Calculated properties

Crystal & Functional & Remark & Static dielectric constant \\
\hline
amorphous Si–Na–B–O (21.9 at.% Si, 12.1 at.% Na, 6.5 at.% B and 59.5 at.% O) & r2SCAN & a learned potential made the glass & 5.19 \\
amorphous Ga–Si–W–O (16.9 at.% Ga, 10.2 at.% Si, 6.8 at.% W and 66.1 at.% O) & r2SCAN & a learned potential made the glass & 7.44 \\
amorphous Si–Al–B–Y–O–N (23.9 at.% Si, 8.3 at.% Al, 3.8 at.% B, 1.9 at.% Y, 48.4 at.% O and 13.7 at.% N) & r2SCAN & a learned potential made the glass & 6.10 \\
Si26Sb5Te69 glass (at.%) & r2SCAN & a learned potential made the glass & 14.0 \\
amorphous Hf63Mg37 oxynitride with 50% N & r2SCAN & a learned potential made the glass & 20.0 \\
amorphous Si50K26Na18Mg6 oxide & r2SCAN & a learned potential made the glass & 6.53 \\
amorphous Si–Mg–O–N (29.4 at.% Si, 8.3 at.% Mg, 53 at.% O and 9.4 at.% N) & r2SCAN & a learned potential made the glass & 6.00 \\
amorphous Ti–Bi–Zr–O (29.4 at.% Ti, 2.7 at.% Bi, 1.7 at.% Zr and 66.2 at.% O) & r2SCAN & a learned potential made the glass & 32.7 \\
amorphous SiCOH (atomic ratio Si:C:O:H = 15:25:10:50, 1.944 g/cc) & r2SCAN & a learned potential made the glass & 4.44 \\
amorphous SbSeS (atomic ratio Sb:Se:S = 41:23:36) & r2SCAN & a learned potential made the glass & 25.3 \\
amorphous Si–La–Al–Y–O–N (24.7 at.% Si, 6.8 at.% La, 6.4 at.% Al, 2 at.% Y, 36.1 at.% O and 24.1 at.% N) & r2SCAN & a learned potential made the glass & 11.5 \\
amorphous Si–Al–O–N (31.4 at.% Si, 7.8 at.% Al, 33.4 at.% O and 27.4 at.% N) & r2SCAN & a learned potential made the glass & 6.74 \\
amorphous Si–La–Al–O–N (20.8 at.% Si, 12.5 at.% La, 8.3 at.% Al, 29.2 at.% O and 29.2 at.% N) & r2SCAN & a learned potential made the glass & 14.1 \\
amorphous SiCN:H (23 at.% Si, 22 at.% C, 15 at.% N and 40 at.% H, 2.489 g/cc) & r2SCAN & a learned potential made the glass & 7.35 \\
amorphous In–Si–Zn–O (27.3 at.% In, 8.2 at.% Si, 3.5 at.% Zn and 60.9 at.% O) & r2SCAN & a learned potential made the glass & 13.2 \\
amorphous GeSiSeS (atomic ratio Ge:Si:Se:S = 14:20:50:16) & r2SCAN & a learned potential made the glass & 6.50 \\